Ga6N3AsP2 (P31m); PET-OMat-S (machine-learned potential); bulk modulus B0: 93 GPa
CaMg2N2 (P-3m1); r²SCAN+D4; bulk modulus B0: 112 GPa